We ran vdW-DF2 on hexagonal CaCu2Zn3 (space group #191) and found that its formation energy is -0.32 eV/atom.